Calculated properties

When rhombohedral Bi2Te3 is calculated with r2SCAN+rVV10, the mean Bader basin volume (Bi) is 27.2 Å³ and the mean Bader basin volume (Te) is 40.3 Å³.
When La5 N1 Sb2 Se1 (#123) is calculated with r2SCAN+rVV10, the mean Bader basin volume (La) is 24.8 Å³, the mean Bader basin volume (Sb) is 44.1 Å³, the mean Bader basin volume (N) is 14.3 Å³ and the mean Bader basin volume (Se) is 39.6 Å³.
We ran r²SCAN on Mo5 Nb6 Zn1 (#71) and found that its mean Bader basin volume (Nb) is 15.3 Å³, its mean Bader basin volume (Mo) is 18.5 Å³ and its mean Bader basin volume (Zn) is 15.2 Å³.
When Cu3 Pd4 Zn1 (#139) is calculated with r²SCAN, the mean Bader basin volume (Pd) is 15.8 Å³, the mean Bader basin volume (Cu) is 11.0 Å³ and the mean Bader basin volume (Zn) is 10.7 Å³.